Compound  System  Theory  Remark  Result
alpha-cristobalite SiO2 (101) surface carrying 4.9 × 10¹⁴ single silanols/cm²  band of the bend of OH bonded to Si (mixed with the Si-O stretch of OH bonded to Si; one mode per cell) at the reacting site before the step O-MoCl4* + SiH4 → O-MoHCl3* + SiH3Cl (earlier: MoCl5 binds at O-H and loses Cl as HCl), 1.6 nm² cell  r2SCAN+rVV10  not checked against measurements  IR intensity per cell from the dynamic dipole normal to the surface 5.4 km/mol
otherwise hydrogen-terminated Si(110) surface  band of the bend of SiH bonded to three Si (mixed with the bend of SiH bonded to Ge and two Si; 4 modes per cell) beside the reacting site before the step SiH2Cl2(g) → SiH2Cl* + Cl* (at two bonded surface atoms (bare Si and bare Ge)), 1.3 nm² cell  r2SCAN+rVV10  not checked against measurements  IR intensity per cell from the dynamic dipole normal to the surface 2.0 km/mol
amorphous InGaZnO4 surface with 6.9 OH groups per nm²  band of the O-H stretch of weakly hydrogen-bonded OH bonded to Ga (one mode per cell) at the reacting site before the step O-H* + HfCl4 → O-HfCl3* + HCl, 1.2 nm² cell  PBEsol  not checked against measurements; one small patch, and a learned potential made the glass; rough, from few k-points  sum of the two in-plane components of the infrared intensity per cell 420 km/mol
bare ruthenium (0001) substrate  band of the skeletal bend at CH bonded to two C and N (mixed with the rock of CH3 bonded to C; the 2nd highest in wavenumber of 3 such; one mode per cell) at the reacting site after the step SiH3(NiPr2) → SiH3* + NiPr2*, 1.0 nm² cell  r2SCAN+rVV10  not checked against measurements; the product may have lower forms  IR intensity per cell from the dynamic dipole normal to the surface 0.0 km/mol
(0001)-oriented β-Si3N4 with 6.0 NH2 and 6.0 NH surface species per nm²  band of the symmetric N-H stretch of weakly hydrogen-bonded NH2 bonded to Si (5 modes per cell) at the reacting site after the step N-H* + MoF6 → N-MoF5* + HF, 1.5 nm² cell  PBEsol  not checked against measurements; other bonds also changed, which the equation doesn't show; the product may have lower forms; rough, from few k-points  sum of the two in-plane components of the infrared intensity per cell 460 km/mol